When the ALD surface step MoOCl4* + Al* → MoOCl3* + AlCl* on Mo(110) with 14.3 nm⁻² of preadsorbed Al (simulation cell of 1.12 nm² in the surface plane) is calculated with optB88-vdW//rev-vdW-DF2 (remark: the same calculation in rev-vdW-DF2 missed its lab check on clean surfaces' barriers; only an estimate, as no saddle converged; the clean surface's value is doubtful), the change in apparent activation energy relative to the clean surface, both measured from the gas phase is 2.92 eV.